Crystal  Symmetry  Case  Method  Remark  Sc 2p XPS chemical shift vs. the equivalent site in the defect-free crystal [eV]  Sc 2p binding energy minus its site-averaged value in the defect-free lattice [eV]  Initial-state contribution to the Sc 2p core-level shift relative to the same site in the perfect crystal [eV]  Final-state term of the Sc 2p CLS (referenced to the equivalent site in the defect-free bulk) [eV]
cubic scandium sesquioxide  Ia3̄  F-vacancy pair (F_O–V_O), charge +1, atom: Sc with 4 O at 2.03 to 2.15 Å and 1 F at 2.27 Å, 2.0 Å from the defect  r2SCAN ΔSCF  such values missed their lab check, which had only other elements  -0.50  -0.52  0.36  -0.86